First-principles data

With DFT-HSE06, we obtain for an O vacancy near the interface of SiO2 on 4H-SiC, polar (0001)/(000-1) faces (amorphous SiO2 on 4H-SiC(000-1) (C face), interface no. 2, 3.8 Å from the interface into the SiO2, site with 2 Si nearest neighbours) (remark: one site in one model; this method missed its lab check; includes rebonding) a mass-weighted atomic displacement on charge capture or emission, ΔQ (+2/0) of 15.9 amu^½ Å.
Calculations on a vanadium interstitial in zinc-blende Si0.5Ge0.5 (F-43m, no. 216) (alloy with ordered site occupancy, spin-only moment 3 μ_B at charge state +2, 4 μ_B at charge state +1) with HISS yield a mass-weighted structural difference ΔQ = (Σ mi ΔR_i²)^½ between charge states +2 and +1 of 0.57 amu^½ Å and a ΔR_max between charge states +2 and +1 of 0.02 Å.
Calculations on Bi on Hf's site in monoclinic HfO2 (P21/c) (net spin 0 μB at charge +1 and 1 μB at charge 0) with DFT-r2SCAN (remark: one charge is never the lowest (negative U)) yield a mass-weighted structural difference ΔQ = (Σ mi ΔR_i²)^½ between charge states +1 and 0 of 1.50 amu^½ Å and a ΔR_max between charge states +1 and 0 of 0.12 Å.
Calculations on the point defect Ag_Ge in Ge (total spin moment of 1 μB in the -2 charge state and 0 μB in the -3 charge state) with DFT-r2SCAN (remark: one charge would lose its carrier to a band) yield a mass-weighted structural difference ΔQ = (Σ mi ΔR_i²)^½ between charge states -2 and -3 of 1.96 amu^½ Å and a ΔR_max between charge states -2 and -3 of 0.07 Å.